compound	symmetry	case	method	remark	result
bare Mo(110) slab	-	reaction Ru(tmm)(CO)3 → Ru(tmm)(CO)3* (between the inhibitors; Ru(tmm)(CO)3 = tricarbonyl(trimethylenemethane)ruthenium) at a full inhibitor layer of ethanol (bound by EtOH → C2H5O* + ½ H2; 5.9 per nm²), supercell area of 1.54 nm²	optB88-vdW//r²SCAN+rVV10	not checked against measurements; the inhibitors move aside, over an unknown barrier; the top may be a constrained point on the way into the layer	transition-state energy (relative to the separated reactants) 1.05 eV; activation barrier (from the adsorbed state) 1.59 eV
amorphous InGaZnO₄ with a low mass density of 5.53 g cm⁻³	-	Ga atom (bonded to 4 O; 3.93 Å from the defect) at interstitial H (charge -1; as H on metal; nearest metals Zn at 1.7 Å, Zn at 1.7 Å, Ga at 3.3 Å, Zn at 3.5 Å and In at 3.7 Å)	r2SCAN	not checked against measurements; a learned potential made the glass; usually not the lowest form at this charge; without the cell's charged background, about 0.2 eV higher per unit of positive charge; with the core hole its sign may differ	initial-state Ga 1s binding-energy shift (relative to its element's mean in the defect-free film) -0.06 eV; initial-state Ga 1s binding-energy shift (relative to the same atom without the defect) -0.21 eV
Hf₂Si	I4/mcm	V_Si	PBEsol + transition-state theory with r²SCAN vibrations	the same calculation in r2SCAN missed its lab check on diffusion in compounds	log10 of the defect's own diffusion coefficient in cm²/s at 300 °C (along c) -15.8
a-GaZnO (Ga:Zn = 1:2)	-	O atom (bonded to 1 Ga and 3 Zn; 3.96 Å from the defect) at interstitial H (charge -1; as a hydroxyl; nearest metals Zn at 2.4 Å, Ga at 2.4 Å, Zn at 2.4 Å, Zn at 2.7 Å and Zn at 2.7 Å)	HSE06 on r²SCAN geometries	such values missed their lab check; a learned potential made the glass; metals trap two of the electrons, and in HSE06 such forms are almost never as stable as charge +1	quadrupole coupling C_Q of ¹⁷O 2.49 MHz
polar orthorhombic (Pca21) Hf0.5Zr0.5O2 with Sc on 6.25% of the cation sites and compensating vacancies on 1.56% of the O sites	-	(111) film at -2% biaxial strain, one quasi-random Hf15Zr15Sc2O63 cell, single domain, axis 1 the long one and 3 along the polarization as counted from fluorite	PBEsol	not checked against measurements	piezoelectric constant d33,f of a clamped film (along its normal) -2.65 pm/V
α-Al2O3	R-3c	P on Al's site, charge -2, P relaxed off the site	HSE06	-	on-site force constant of P (softest direction) 13.9 eV/Å²; on-site force constant of P (intermediate direction) 13.9 eV/Å²; on-site force constant of P (stiffest direction) 19.3 eV/Å²
2H-MoSe₂	-	Ru_Mo	HSE06	-	highest stable charge 1 e; lowest stable charge -1 e
TMS-functionalized α-cristobalite SiO₂(101) with 2.4 O-TMS and 2.4 OH per nm²	-	N atom (in a molecule with no bond to the surface; bonded to 2 H and C; accepting an H bond from O, donating 2 H bonds to O) of intact adsorbed aniline, coverage 0.61 × 10¹⁴ cm⁻²	HSE06 ΔSCF on r²SCAN+rVV10 geometries	its lab check passed, but had no case like this; one of several forms of this termination	core-level N 1s binding energy (from the vacuum level of the adsorbate-free surface, calibrated to one measured line) 403.94 eV